First-principles data

Crystal & Space group & System & Method & Remark & Substitutional energy [eV] \\
\hline
C14 NbCo2 & P63/mmc & substitutional Fe impurity at the Co site (Fe_Co) (site 1 of 2), substituted fraction x = 1/24 & PET-OMat-S (machine-learned potential) & - & -0.02 \\
SrAgCuSi2 & I-4m2 & substitutional Zn impurity at the Si site (Zn_Si), substituted fraction x = 1/10 & PET-OMat-S (machine-learned potential) & - & 0.43 \\
Sc5Si2Sb & Fmmm & substitutional Ta impurity at the Sc site (Ta_Sc) (4-fold site), substituted fraction x = 1/20 & optB88-vdW & doubtful: it includes the strain energy of another functional's geometry & 0.80 \\
Ba6IrO2 & C2/m & substitutional Ca impurity at the Ba site (Ca_Ba) (next to 3 O), substituted fraction x = 1/18 & DFT-PBEsol & - & -0.07 \\
LaAl4 & Immm & Y substituting for La, 1 in 5 & DFT-PBEsol & - & 0.56 \\
purple gold (AuAl2) & - & substitutional Li impurity at the Al site (Li_Al), substituted fraction x = 1/32 & DFT (r2SCAN) & doubtful & 0.22 \\
Co2Pd3Ni3 & Cm & substitutional Ag impurity at the Pd site (Ag_Pd) (next to 2 Co, 5 Ni and 5 Pd), substituted fraction x = 1/9 & DFT-PBEsol & - & 0.48 \\
Ga4As3Sb & Pmm2 & substitutional Se impurity at the As site (Se_As) (site 1 of 2), substituted fraction x = 1/12 & DFT-PBEsol & doubtful & 0.26 \\
Sc4AgZn2In & R-3m & Al substituting for Zn, 1 in 8 & DFT-PBEsol & - & -0.16 \\
Pd12Zn3Bi & P4/mmm & substitutional Al impurity at the Zn site (Al_Zn) (site 2 of 2), substituted fraction x = 1/6 & DFT (r2SCAN) & - & -1.16 \\
Hf2TiNi4Si4 & Immm & Co substituting for Ni, 1 in 12 & DFT (r2SCAN) & - & 0.31 \\
Tl2TiFCl4 & P4/mmm & substitutional Se impurity at the Cl site (Se_Cl), substituted fraction x = 1/16 & DFT-PBEsol & - & 1.08 \\
BaNi3Ga2 & P-1 & substitutional Rb impurity at the Ba site (Rb_Ba), substituted fraction x = 1/4 & DFT-PBEsol & - & 1.67 \\
Ba2CaYTe4 & P2/m & La substituting for Y, 1 in 4 & DFT-PBEsol & - & -0.32 \\
stannite CZTS & - & substitutional Cd impurity at the Zn site (Cd_Zn), substituted fraction x = 1/4 & DFT (r2SCAN) & - & 0.47 \\
GeBi4Te7 & P-3m1 & Mo substituting for Ge, 1 in 4 & r2SCAN+rVV10 & - & 1.14 \\
Y4SnBi2 & I-42d & In substituting for Sn, 1 in 4 & r2SCAN+SOC & doubtful: it includes the strain energy of another functional's geometry & 0.64 \\
Sc10Sb3As3 & P-62m & substitutional Sn impurity at the As site (Sn_As), substituted fraction x = 1/6 & hybrid DFT (HSE06) & - & 1.01 \\
SiGe & P-4m2 & As substituting for Ge (next to 4 Si), 1 in 32 & DFT-PBEsol & doubtful & 0.32 \\
Ti2Pt9Pd & P4/mmm & substitutional Ni impurity at the Pt site (Ni_Pt) (site 2 of 4), substituted fraction x = 1/18 & DFT (r2SCAN) & - & 0.48 \\
Sr2HfS4 & Pbam & substitutional Te impurity at the S site (Te_S) (next to 2 Hf), substituted fraction x = 1/16 & vdW-DF3-opt2 & - & 1.40 \\
VPd3 & Pm-3m & K substituting for V, 1 in 8 & SevenNet-0 (machine-learned potential) & - & 1.55 \\
Ga5Al2As7 & Imm2 & Ge substituting for Ga (site 3 of 3), 1 in 10 & WC & doubtful: it includes the strain energy of another functional's geometry & 1.21 \\
RbP2H3O6 & P-1 & substitutional Se impurity at the P site (Se_P) (site 2 of 2), substituted fraction x = 1/4 & DFT (r2SCAN) & doubtful & 5.92 \\